Relaxed structures from a DFT study of Al on Cd's site at the I2 stacking fault on (0001) in CdSe (P63mc)

They can include metastable forms, forms that only their symmetry keeps from distorting, and reference structures, such as a clean host or a free molecule. Many lattices were held, and may come from another functional. Learned potentials proposed many of the starting structures, and made any amorphous part.

A periodic cell with the fault and a point defect at one site (1 Al, 95 Cd and 96 Se atoms, charge +1), relaxed in r2SCAN:
192
Lattice="13.0401 -7.5287 0 0 15.0574 0 -2.1733 -1.2548 28.355" pbc="T T T"
Cd 10.869 -3.766 0.003
Cd 4.347 -0.002 0.002
Cd 8.699 -0.001 -0.001
Cd 2.175 3.76 0.002
Cd 6.523 3.762 0.004
Cd 10.871 3.76 0.008
Cd 0.002 7.527 0.001
Cd 4.351 7.528 -0.002
Cd 8.695 7.529 0.007
Cd 2.176 11.29 0.003
Cd 6.523 11.289 0.001
Se 6.522 -3.766 2.67
Se 10.864 -3.763 2.671
Se 0.002 0.002 2.661
Se 4.347 0 2.669
Se 8.694 0.002 2.665
Se 2.173 3.765 2.669
Se 6.521 3.766 2.671
Se 10.871 3.765 2.675
Se -0.001 7.533 2.67
Se 4.348 7.529 2.665
Se 8.695 7.533 2.674
Se 2.172 11.291 2.671
Cd 10.874 -6.273 3.547
Cd 4.347 -2.511 3.541
Cd 8.691 -2.505 3.548
Cd 2.172 1.255 3.541
Cd 6.522 1.255 3.541
Cd -0.002 5.022 3.541
Cd 4.347 5.021 3.541
Cd 8.695 5.021 3.544
Cd 2.176 8.78 3.548
Cd 0.003 12.555 3.547
Cd 10.864 1.255 3.55
Cd 6.518 8.782 3.55
Se 10.88 -6.272 6.221
Se 4.346 -2.507 6.214
Se 8.688 -2.493 6.221
Se 2.173 1.259 6.215
Se 6.518 1.259 6.215
Se 10.853 1.257 6.223
Se -0.002 5.024 6.214
Se 4.346 5.022 6.215
Se 8.694 5.024 6.217
Se 2.181 8.777 6.221
Se 6.511 8.778 6.223
Se 0.004 12.565 6.221
Cd 6.52 -3.765 7.078
Cd 10.86 -3.758 7.076
Cd 0.011 0.011 7.12
Cd 4.346 0.004 7.076
Cd 8.68 0.011 7.119
Cd 2.172 3.769 7.076
Cd 6.519 3.769 7.077
Cd 10.873 3.772 7.077
Cd -0.005 7.537 7.078
Cd 4.346 7.519 7.119
Cd 8.698 7.538 7.077
Cd 2.171 11.291 7.077
Se 6.519 -3.78 9.752
Se 10.848 -3.75 9.751
Se 0.036 0.026 9.803
Se 4.345 -0.013 9.759
Se 8.655 0.026 9.803
Se 2.157 3.777 9.759
Se 6.533 3.777 9.761
Se 10.883 3.779 9.752
Se -0.019 7.543 9.752
Se 4.345 7.49 9.802
Se 8.71 7.544 9.752
Se 2.172 11.277 9.751
Cd 10.877 -6.255 10.629
Cd 4.345 -2.534 10.609
Cd 8.674 -2.503 10.629
Cd 2.218 1.285 10.636
Cd 6.473 1.284 10.636
Cd 10.854 1.274 10.629
Cd -0.027 5.038 10.609
Cd 4.345 4.971 10.636
Cd 8.717 5.038 10.608
Cd 2.165 8.771 10.628
Cd 6.525 8.771 10.628
Cd 0.017 12.554 10.629
Se 10.905 -6.252 13.298
Se 4.344 -2.524 13.278
Se 8.655 -2.483 13.298
Se 10.825 1.276 13.298
Se -0.016 5.029 13.278
Se 8.706 5.029 13.278
Se 2.175 8.742 13.298
Se 6.515 8.742 13.298
Se 0.035 12.575 13.298
Se 2.36 1.365 13.375
Se 6.33 1.366 13.376
Se 4.345 4.806 13.375
Cd 8.692 -5.017 14.164
Cd 2.213 -1.248 14.194
Cd 6.476 -1.248 14.193
Cd 10.845 -1.241 14.173
Cd 0.024 2.546 14.194
Al 4.344 2.513 14.185
Cd 8.666 2.546 14.194
Cd 2.154 6.238 14.193
Cd 6.536 6.238 14.194
Cd 10.885 6.288 14.173
Cd -0.002 10.041 14.164
Cd 4.345 10.017 14.172
Se 4.346 2.508 16.612
Se 8.693 -5.021 16.824
Se 10.875 -1.261 16.828
Se 2.16 -1.25 16.838
Se 6.532 -1.25 16.837
Se -0.001 2.495 16.838
Se 8.693 2.495 16.838
Se 2.184 6.28 16.838
Se 6.507 6.28 16.838
Se 10.857 6.268 16.828
Se -0.001 10.038 16.824
Se 4.346 10.048 16.828
Cd 6.523 -3.771 17.727
Cd 10.86 -3.765 17.727
Cd -0.022 -0.014 17.741
Cd 4.346 -0.015 17.681
Cd 8.714 -0.014 17.741
Cd 2.161 3.77 17.681
Cd 6.53 3.77 17.682
Cd 10.871 3.763 17.728
Cd -0.003 7.533 17.727
Cd 8.695 7.533 17.728
Cd 4.345 7.553 17.741
Cd 2.169 11.286 17.727
Se 4.347 0.018 20.334
Se 2.193 3.749 20.334
Se 6.5 3.75 20.334
Se 6.52 -3.766 20.38
Se 10.869 -3.769 20.38
Se -0.002 -0.006 20.389
Se 8.695 -0.005 20.389
Se 10.864 3.759 20.381
Se 0.003 7.523 20.38
Se 4.347 7.528 20.388
Se 8.691 7.524 20.381
Se 2.173 11.291 20.38
Cd 8.694 -5.023 21.273
Cd 2.185 -1.252 21.255
Cd 6.509 -1.252 21.256
Cd 10.871 -1.261 21.276
Cd 0.012 2.512 21.255
Cd 4.347 2.505 21.287
Cd 8.681 2.512 21.256
Cd 2.174 6.256 21.256
Cd 6.519 6.257 21.256
Cd 10.862 6.267 21.277
Cd 0 10.034 21.273
Cd 4.347 10.039 21.276
Se 8.695 -5.024 23.929
Se 2.181 -1.258 23.914
Se 6.517 -1.257 23.915
Se 10.868 -1.26 23.931
Se 0.006 2.509 23.914
Se 4.349 2.505 23.932
Se 8.69 2.508 23.915
Se 2.174 6.263 23.915
Se 6.522 6.262 23.915
Se 10.869 6.269 23.932
Se 0.002 10.033 23.93
Se 4.348 10.033 23.931
Cd 6.522 -3.766 24.812
Cd 10.871 -3.772 24.813
Cd 0.007 -0.002 24.803
Cd 4.348 -0.008 24.818
Cd 8.691 -0.001 24.805
Cd 2.172 3.76 24.818
Cd 6.524 3.761 24.822
Cd 10.865 3.756 24.811
Cd 0.005 7.522 24.812
Cd 4.349 7.518 24.805
Cd 8.691 7.522 24.811
Cd 2.175 11.291 24.812
Se 6.522 -3.766 27.474
Se 10.869 -3.767 27.476
Se 0.004 -0.001 27.467
Se 4.349 -0.002 27.478
Se 8.696 -0.001 27.469
Se 2.176 3.761 27.478
Se 6.524 3.763 27.482
Se 10.868 3.76 27.474
Se 0.003 7.526 27.474
Se 4.351 7.526 27.469
Se 8.693 7.527 27.474
Se 2.175 11.291 27.476
Cd -2.17 -1.257 28.347

A periodic cell with the fault and a point defect at one site (1 Al, 95 Cd and 96 Se atoms, charge +1), relaxed in r2SCAN:
192
Lattice="13.0401 -7.5287 0 0 15.0574 0 -2.1733 -1.2548 28.355" pbc="T T T"
Cd 6.522 -3.764 0.004
Cd 10.872 -3.766 0.009
Cd 8.697 0.002 0.003
Cd 6.52 3.763 0.012
Cd 10.873 3.764 0.003
Cd 0.003 7.527 0.004
Cd 4.351 7.528 0.003
Cd 8.698 7.532 0.003
Cd 2.176 11.296 0.009
Se 6.516 -3.763 2.677
Se 10.874 -3.767 2.684
Se -0.005 -0.004 2.66
Se 4.357 -0.004 2.662
Se 8.692 0.006 2.676
Se 2.176 3.773 2.662
Se 6.517 3.762 2.686
Se 10.876 3.766 2.677
Se 0 7.523 2.678
Se 4.352 7.523 2.676
Se 8.7 7.535 2.677
Se 2.176 11.299 2.684
Cd 8.694 -2.508 3.534
Cd 2.176 1.255 3.484
Cd 10.869 1.255 3.546
Cd 8.698 5.021 3.533
Cd 2.176 8.781 3.534
Cd 6.522 8.784 3.545
Cd 10.875 -6.277 3.558
Cd 4.348 -2.503 3.558
Cd 6.517 1.252 3.559
Cd 0.007 5.016 3.559
Cd 4.343 5.016 3.56
Cd 0.003 12.555 3.558
Se 10.885 -6.286 6.24
Se 4.349 -2.489 6.24
Se 8.695 -2.511 6.209
Se 6.505 1.243 6.241
Se 2.175 1.255 6.167
Se 10.867 1.256 6.222
Se 0.02 5.011 6.241
Se 4.328 5.011 6.241
Se 8.693 5.019 6.208
Se 2.173 8.785 6.209
Se 6.52 8.783 6.222
Se -0.002 12.57 6.24
Cd 6.526 -3.764 7.089
Cd 10.866 -3.764 7.07
Cd 0.035 0.02 7.093
Cd 4.314 0.019 7.092
Cd 8.696 -0.006 7.089
Cd 2.174 3.725 7.093
Cd 6.522 3.765 7.07
Cd 10.862 3.767 7.088
Cd 0.003 7.533 7.089
Cd 4.343 7.533 7.089
Cd 8.693 7.524 7.088
Cd 2.173 11.292 7.069
Se 10.855 -3.757 9.742
Se 6.532 3.772 9.742
Se 2.173 11.28 9.741
Se 6.489 -3.737 9.759
Se 8.655 0.015 9.759
Se 0.185 0.108 9.83
Se 4.16 0.108 9.829
Se 2.173 3.549 9.83
Se 10.898 3.792 9.759
Se 0.007 7.489 9.759
Se 4.339 7.488 9.759
Se 8.732 7.543 9.759
Cd 10.89 -6.241 10.648
Cd 4.308 -2.504 10.648
Cd 8.678 -2.5 10.638
Al 2.173 1.255 10.634
Cd 6.496 1.286 10.648
Cd 10.867 1.256 10.617
Cd -0.016 4.984 10.649
Cd 4.361 4.983 10.648
Cd 8.708 5.029 10.638
Cd 2.173 8.766 10.638
Cd 6.52 8.784 10.617
Cd 0.039 12.553 10.648
Se 2.172 1.254 13.063
Se 10.866 -6.291 13.293
Se 4.359 -2.501 13.292
Se 8.704 -2.517 13.292
Se 6.518 1.239 13.292
Se 10.865 1.255 13.277
Se 0.013 5.027 13.293
Se 4.33 5.027 13.293
Se 8.678 5.012 13.293
Se 2.172 8.798 13.292
Se 6.518 8.783 13.277
Se -0.016 12.556 13.293
Cd 2.172 -1.269 14.131
Cd -0.012 2.515 14.131
Cd 4.357 2.516 14.132
Cd 8.687 -5.025 14.181
Cd 6.542 -1.268 14.196
Cd 10.867 -1.248 14.181
Cd 8.697 2.504 14.181
Cd 2.171 6.301 14.197
Cd 6.515 6.281 14.181
Cd 10.841 6.26 14.197
Cd -0.009 10.037 14.181
Cd 4.352 10.037 14.18
Se 8.699 -5.028 16.832
Se 6.525 -1.259 16.843
Se 10.875 -1.258 16.832
Se 2.172 -1.229 16.782
Se 0.022 2.496 16.782
Se 4.322 2.496 16.782
Se 8.685 2.501 16.833
Se 2.171 6.281 16.843
Se 6.508 6.271 16.833
Se 10.859 6.27 16.843
Se -0.004 10.048 16.833
Se 4.348 10.047 16.832
Cd 6.528 -3.77 17.729
Cd 10.885 -3.777 17.701
Cd -0.004 -0.002 17.716
Cd 4.348 -0.002 17.716
Cd 8.701 -0.007 17.732
Cd 2.172 3.767 17.716
Cd 6.499 3.753 17.701
Cd 10.855 3.759 17.732
Cd -0.002 7.54 17.73
Cd 4.344 7.54 17.732
Cd 8.682 7.522 17.731
Cd 2.172 11.316 17.701
Se 6.523 -3.765 20.385
Se 10.874 -3.768 20.363
Se 0.001 0.001 20.371
Se 4.345 0 20.372
Se 8.696 -0.002 20.387
Se 2.173 3.763 20.372
Se 6.513 3.76 20.363
Se 10.863 3.762 20.387
Se 0 7.531 20.385
Se 4.346 7.532 20.387
Se 8.69 7.526 20.387
Se 2.174 11.301 20.363
Cd 8.701 -5.018 21.264
Cd 2.173 -1.253 21.267
Cd 6.519 -1.255 21.267
Cd 10.87 -1.262 21.266
Cd 0.002 2.508 21.267
Cd 4.346 2.509 21.265
Cd 8.685 2.51 21.267
Cd 2.173 6.273 21.267
Cd 6.517 6.266 21.267
Cd 10.868 6.274 21.265
Cd 0.005 10.043 21.265
Cd 4.343 10.044 21.266
Se 8.694 -5.018 23.926
Se 2.174 -1.255 23.928
Se 6.52 -1.257 23.93
Se 10.869 -1.256 23.929
Se 0.001 2.509 23.929
Se 4.349 2.51 23.926
Se 8.69 2.509 23.93
Se 2.173 6.273 23.93
Se 6.519 6.269 23.93
Se 10.869 6.274 23.928
Se 0.002 10.036 23.927
Se 4.347 10.039 23.929
Cd 6.521 -3.766 24.816
Cd 10.866 -3.765 24.811
Cd 0.001 -0.001 24.812
Cd 4.348 0.001 24.809
Cd 8.694 -0.001 24.811
Cd 2.176 3.763 24.809
Cd 6.519 3.763 24.822
Cd 10.867 3.762 24.805
Cd 0 7.528 24.816
Cd 4.347 7.528 24.811
Cd 8.693 7.529 24.805
Cd 2.174 11.291 24.811
Se 6.525 -3.765 27.485
Se 10.867 -3.764 27.478
Se 0.003 0 27.48
Se 4.352 0.003 27.477
Se 8.697 0 27.48
Se 2.18 3.765 27.477
Se 6.522 3.764 27.49
Se 10.871 3.761 27.474
Se 0.003 7.53 27.486
Se 4.35 7.529 27.48
Se 8.694 7.532 27.473
Se 2.176 11.29 27.478
Cd 2.181 -1.257 28.344
Cd 0.004 2.515 28.344
Cd 10.865 6.271 28.342

A periodic cell with the fault and a point defect at one site (1 Al, 95 Cd and 96 Se atoms, charge +1), relaxed in r2SCAN:
192
Lattice="13.0401 -7.5287 0 0 15.0574 0 -2.1733 -1.2548 28.355" pbc="T T T"
Cd 6.519 -3.762 -0.001
Cd 0 -0.001 0.012
Cd 4.353 0 0.01
Cd 8.693 0.003 0.005
Cd 2.177 3.768 0.01
Cd 10.874 3.767 0.001
Cd 0.002 7.525 0
Cd 4.35 7.525 0.005
Cd 8.7 7.533 0.001
Se 6.518 -3.764 2.662
Se 10.867 -3.767 2.659
Se 0 -0.001 2.672
Se 4.347 0 2.669
Se 8.692 0 2.667
Se 2.174 3.763 2.669
Se 6.52 3.763 2.658
Se 10.869 3.763 2.663
Se 0 7.525 2.662
Se 4.347 7.526 2.667
Se 8.695 7.53 2.663
Se 2.172 11.293 2.659
Cd 4.345 -2.512 3.545
Cd 8.693 -2.513 3.543
Cd 6.52 1.258 3.55
Cd 10.868 1.254 3.545
Cd -0.002 5.017 3.545
Cd 4.35 5.016 3.55
Cd 8.694 5.018 3.539
Cd 2.171 8.783 3.543
Cd 6.52 8.784 3.545
Cd 10.865 -6.273 3.55
Cd 2.174 1.254 3.552
Cd 0.001 12.545 3.55
Se 10.863 -6.276 6.218
Se 4.341 -2.511 6.212
Se 8.688 -2.517 6.211
Se 2.171 1.253 6.219
Se 6.515 1.257 6.216
Se 10.869 1.252 6.213
Se -0.003 5.013 6.212
Se 4.347 5.012 6.216
Se 8.693 5.018 6.207
Se 2.165 8.781 6.211
Se 6.52 8.785 6.213
Se -0.002 12.544 6.218
Cd 6.511 -3.763 7.095
Cd 10.864 -3.765 7.092
Cd -0.003 -0.003 7.089
Cd 4.345 -0.004 7.093
Cd 8.691 -0.003 7.074
Cd 2.17 3.763 7.093
Cd 6.525 3.767 7.098
Cd 10.862 3.762 7.09
Cd -0.003 7.519 7.095
Cd 4.343 7.527 7.074
Cd 8.689 7.524 7.09
Cd 2.172 11.29 7.092
Se 8.691 -0.001 9.744
Se 4.345 7.527 9.744
Se 6.499 -3.755 9.768
Se 10.862 -3.763 9.766
Se -0.002 -0.002 9.764
Se 4.348 -0.001 9.766
Se 2.173 3.765 9.766
Se 6.537 3.774 9.77
Se 10.863 3.76 9.764
Se -0.002 7.506 9.768
Se 8.688 7.527 9.764
Se 2.172 11.288 9.766
Cd 10.862 -6.275 10.619
Cd 8.682 -2.507 10.617
Cd 10.866 1.244 10.617
Cd 2.173 1.254 10.62
Cd 6.526 1.258 10.617
Cd 4.353 5.022 10.617
Cd 2.171 8.772 10.617
Cd 6.511 8.787 10.617
Cd -0.003 12.543 10.619
Cd 4.329 -2.503 10.661
Cd -0.003 5 10.661
Cd 8.707 5.027 10.661
Se 10.851 -6.266 13.302
Se 4.308 -2.489 13.344
Se 8.674 -2.497 13.29
Se 10.864 1.233 13.29
Se 2.186 1.262 13.303
Se 6.539 1.264 13.29
Se -0.001 4.976 13.344
Se 4.364 5.031 13.29
Se 8.73 5.04 13.344
Se 2.174 8.76 13.29
Se 6.499 8.793 13.29
Se -0.001 12.531 13.302
Cd 8.666 -5.004 14.145
Cd 4.372 2.524 14.146
Cd -0.001 10.007 14.145
Cd 10.858 -1.273 14.173
Cd 2.128 -1.23 14.181
Cd 6.507 -1.24 14.173
Cd -0.002 2.458 14.181
Cd 8.712 2.512 14.173
Cd 2.18 6.255 14.173
Cd 6.532 6.289 14.173
Cd 10.91 6.299 14.181
Cd 4.327 10.04 14.173
Se 8.677 -5.009 16.814
Se 10.87 -1.3 16.843
Se 6.479 -1.234 16.842
Se 4.364 2.52 16.815
Se 8.733 2.537 16.842
Se 2.171 6.228 16.842
Se 6.563 6.295 16.842
Se 0.001 10.019 16.814
Se 4.309 10.064 16.843
Se 1.987 -1.147 16.92
Se 0 2.294 16.92
Se 11.056 6.384 16.921
Cd 6.5 -3.752 17.718
Cd 10.846 -3.806 17.741
Al 0.002 0.001 17.733
Cd 4.322 0.04 17.74
Cd 8.694 0.001 17.709
Cd 2.195 3.723 17.74
Cd 6.541 3.777 17.718
Cd 10.915 3.768 17.74
Cd 0.001 7.506 17.718
Cd 4.347 7.529 17.709
Cd 8.72 7.569 17.74
Cd 2.127 11.296 17.741
Se 0.003 0.002 20.164
Se 6.522 -3.761 20.375
Se 10.862 -3.765 20.387
Se 4.351 0.01 20.386
Se 8.697 0.002 20.37
Se 2.184 3.763 20.386
Se 6.526 3.768 20.375
Se 10.877 3.761 20.386
Se 0.004 7.528 20.375
Se 4.35 7.53 20.37
Se 8.696 7.539 20.386
Se 2.17 11.29 20.387
Cd 2.187 -1.259 21.231
Cd 0.004 2.523 21.231
Cd 10.86 6.27 21.23
Cd 8.684 -5.009 21.288
Cd 6.532 -1.257 21.271
Cd 10.869 -1.243 21.272
Cd 4.363 2.519 21.287
Cd 8.69 2.507 21.272
Cd 2.178 6.285 21.271
Cd 6.515 6.272 21.272
Cd 0.004 10.025 21.288
Cd 4.359 10.034 21.272
Se 8.694 -5.017 23.935
Se 6.52 -1.253 23.925
Se 10.87 -1.256 23.925
Se 2.157 -1.242 23.882
Se 0.003 2.488 23.882
Se 4.352 2.512 23.934
Se 8.698 2.512 23.925
Se 2.175 6.273 23.924
Se 6.524 6.276 23.925
Se 10.889 6.286 23.881
Se 0.003 10.037 23.935
Se 4.348 10.041 23.925
Cd 6.518 -3.76 24.822
Cd 10.88 -3.77 24.801
Cd 0.002 0.001 24.835
Cd 4.339 -0.004 24.801
Cd 8.696 0.001 24.817
Cd 2.166 3.759 24.801
Cd 6.527 3.768 24.821
Cd 10.869 3.778 24.801
Cd 0.003 7.524 24.822
Cd 4.349 7.53 24.817
Cd 8.707 7.524 24.801
Cd 2.176 11.307 24.801
Se 6.523 -3.763 27.477
Se 10.875 -3.767 27.46
Se 0.002 0 27.48
Se 4.345 -0.003 27.461
Se 8.695 0.001 27.474
Se 2.171 3.763 27.46
Se 6.523 3.765 27.477
Se 10.869 3.772 27.46
Se 0.003 7.53 27.477
Se 4.349 7.529 27.474
Se 8.702 7.526 27.46
Se 2.176 11.301 27.46
Cd 4.345 2.508 28.349
Cd 8.701 -5.022 28.35
Cd 0.002 10.045 28.35

A periodic cell with the fault and a point defect at one site (1 Al, 95 Cd and 96 Se atoms, charge +1), relaxed in r2SCAN:
192
Lattice="13.0401 -7.5287 0 0 15.0574 0 -2.1733 -1.2548 28.355" pbc="T T T"
Cd 10.855 -3.758 0.019
Cd 8.701 -0.002 0.006
Cd 13.037 0.009 0.006
Cd 6.531 3.771 0.018
Cd 10.86 3.758 0.007
Cd 4.349 7.537 0.006
Cd 8.684 7.527 0.007
Cd 2.173 11.28 0.018
Cd 6.526 11.287 0.006
Se 0.018 0.011 2.616
Se 4.326 0.011 2.615
Se 2.173 3.742 2.616
Se 6.517 -3.763 2.66
Se 10.864 -3.763 2.667
Se 8.69 0.001 2.659
Se 6.52 3.765 2.667
Se 10.868 3.765 2.66
Se -0.001 7.526 2.66
Se 4.346 7.525 2.659
Se 8.695 7.53 2.66
Se 2.172 11.291 2.667
Cd 10.876 -6.279 3.536
Cd 4.345 -2.498 3.535
Cd 6.508 1.25 3.536
Cd 0.009 5.012 3.536
Cd 4.336 5.012 3.536
Cd 0 12.559 3.536
Cd 8.689 -2.507 3.554
Cd 2.172 1.254 3.568
Cd 10.865 1.254 3.552
Cd 8.696 5.021 3.554
Cd 2.173 8.779 3.554
Cd 6.518 8.783 3.552
Se 10.871 -6.277 6.195
Se 4.346 -2.504 6.194
Se 8.693 -2.51 6.21
Se 2.173 1.254 6.214
Se 6.515 1.251 6.195
Se 10.865 1.254 6.208
Se 0.004 5.016 6.195
Se 4.341 5.017 6.195
Se 8.691 5.018 6.21
Se 2.173 8.783 6.21
Se 6.518 8.782 6.208
Se -0.001 12.553 6.195
Cd 6.516 -3.763 7.09
Cd 10.87 -3.767 7.085
Cd -0.004 -0.002 7.099
Cd 4.349 -0.002 7.099
Cd 8.689 0.001 7.093
Cd 2.173 3.768 7.099
Cd 6.513 3.761 7.085
Cd 10.869 3.765 7.09
Cd -0.001 7.525 7.09
Cd 4.346 7.524 7.094
Cd 8.695 7.53 7.09
Cd 2.173 11.297 7.085
Se 10.867 -3.764 9.749
Se 6.518 3.763 9.749
Se 2.175 11.292 9.748
Se 6.52 -3.765 9.752
Se 0 0 9.759
Se 4.348 0 9.758
Se 8.692 0.001 9.757
Se 2.174 3.765 9.758
Se 10.868 3.764 9.752
Se 0 7.529 9.752
Se 4.347 7.526 9.757
Se 8.694 7.53 9.752
Cd 10.865 -6.271 10.632
Cd 4.347 -2.513 10.631
Cd 8.693 -2.51 10.633
Cd 2.174 1.255 10.634
Cd 6.52 1.257 10.639
Cd 10.867 1.255 10.635
Cd -0.002 5.021 10.632
Cd 4.349 5.018 10.639
Cd 8.692 5.018 10.625
Cd 2.173 8.783 10.633
Cd 6.52 8.783 10.635
Cd 0.002 12.544 10.632
Se 10.867 -6.272 13.298
Se 4.353 -2.512 13.297
Se 8.693 -2.511 13.301
Se 2.176 1.256 13.3
Se 6.522 1.259 13.305
Se 10.871 1.254 13.302
Se 0.001 5.025 13.297
Se 4.351 5.018 13.305
Se 8.69 5.017 13.292
Se 2.173 8.783 13.3
Se 6.523 8.787 13.302
Se 0.002 12.546 13.298
Cd 8.696 -5.019 14.183
Cd 2.179 -1.257 14.163
Cd 6.522 -1.251 14.177
Cd 10.865 -1.256 14.177
Cd 0.001 2.515 14.164
Cd 4.347 2.509 14.186
Cd 8.7 2.51 14.177
Cd 2.178 6.273 14.176
Cd 6.524 6.278 14.177
Cd 10.864 6.271 14.159
Cd 0.002 10.04 14.183
Cd 4.345 10.037 14.177
Se 2.182 -1.258 16.835
Se 10.866 -1.26 16.849
Se 6.518 -1.249 16.849
Se 0.002 2.518 16.836
Se 8.702 2.511 16.849
Se 2.178 6.268 16.848
Se 6.526 6.28 16.849
Se 10.862 6.271 16.832
Se 4.342 10.04 16.849
Se 8.699 -5.021 16.857
Se 4.345 2.508 16.859
Se 0.002 10.043 16.857
Cd 6.52 -3.762 17.709
Cd 10.873 -3.767 17.733
Cd 0.001 0 17.661
Cd 4.343 -0.003 17.734
Cd 8.695 0 17.72
Cd 2.17 3.761 17.734
Cd 6.525 3.766 17.71
Cd 10.869 3.772 17.732
Cd 0.002 7.526 17.709
Cd 4.348 7.529 17.72
Cd 8.702 7.526 17.732
Cd 2.175 11.3 17.733
Se 0.001 -0.001 20.344
Se 6.521 -3.763 20.384
Se 10.887 -3.772 20.415
Se 4.332 -0.013 20.415
Se 8.695 0.001 20.396
Se 2.156 3.757 20.416
Se 6.523 3.765 20.384
Se 10.866 3.786 20.414
Se 0.002 7.528 20.383
Se 4.349 7.529 20.396
Se 8.713 7.516 20.414
Se 2.178 11.315 20.414
Cd 8.692 -5.018 21.239
Cd 4.351 2.511 21.24
Cd 0.002 10.036 21.239
Cd 6.524 -1.258 21.265
Cd 10.871 -1.251 21.265
Cd 2.141 -1.235 21.269
Cd 0.001 2.471 21.266
Cd 8.692 2.511 21.265
Cd 2.173 6.278 21.265
Cd 6.521 6.271 21.264
Cd 10.902 6.294 21.27
Cd 4.352 10.039 21.264
Se 8.678 -5.01 23.911
Se 10.873 -1.299 23.935
Se 6.48 -1.238 23.934
Se 4.363 2.519 23.911
Se 8.729 2.537 23.935
Se 2.168 6.231 23.935
Se 6.562 6.29 23.935
Se 0.001 10.019 23.91
Se 4.312 10.065 23.934
Se 1.987 -1.147 24.007
Se 0.001 2.294 24.005
Se 11.053 6.381 24.007
Cd 6.502 -3.754 24.813
Cd 10.847 -3.805 24.827
Al 0 0.001 24.815
Cd 4.323 0.038 24.826
Cd 8.694 0 24.797
Cd 2.194 3.725 24.826
Cd 6.539 3.775 24.814
Cd 10.913 3.766 24.827
Cd 0 7.508 24.813
Cd 4.348 7.529 24.796
Cd 8.717 7.568 24.828
Cd 2.129 11.294 24.828
Se -0.001 0.001 27.248
Se 6.517 -3.763 27.469
Se 10.86 -3.767 27.473
Se 4.347 0.007 27.473
Se 8.693 0 27.459
Se 2.18 3.762 27.473
Se 6.522 3.766 27.469
Se 10.872 3.76 27.474
Se 0 7.526 27.469
Se 4.347 7.529 27.458
Se 8.692 7.536 27.474
Se 2.167 11.289 27.474
Cd 2.182 -1.259 28.319
Cd 0 2.523 28.32
Cd 10.857 6.268 28.32
